At the r2SCAN+rVV10 level, Zn3SeS2 [Cmc21] shows a heat of formation of -0.92 eV atom⁻¹.

According to r²SCAN, Ce2ZrO6 [P-3m1] has a heat of formation of -3.68 eV atom⁻¹.

At the r2SCAN+rVV10 level, KBa8Ag7Te8F8 [I-4m2] shows an atomic volume of 25.3 A^3/atom.

At the r²SCAN level, a (-221) slab of MnFe4Ga [P-1] shows a specific surface energy of 2.05 J m-2.

According to r²SCAN, LaIr3Ge2 [Imma] has a degree of current spin polarization (negative when minority-spin dominated) of 0.00 %, an ω_p,min over all directions of 1.99 eV, an ω_p (maximum over directions) of 4.61 eV, a product of bulk resistivity and electron mean free path of 33.1 10⁻¹⁶ Ω m², a ρ_0λ along the optimal transport axis of 17.8 10⁻¹⁶ Ω m² and a resistivity times electron mean free path along the axis where the product is largest of 62.9 10⁻¹⁶ Ω m².

According to HSE06, Sr5Ge2N6 [C2/c] has a heat of formation of -0.64 eV atom⁻¹.

According to r²SCAN, LaPd3Sb2 [C2/m] has an atomic volume of 21.3 A^3/atom.

According to r2SCAN+U, CeCrSbO6 [P-31c] (remark: the magnetic order is undecided) has a site magnetic moment (max.) of 2.39 μ_B, a magnetization of 0.00 T and a ferromagnetic stabilization energy relative to the lowest competing magnetic order of -1 meV per magnetic atom.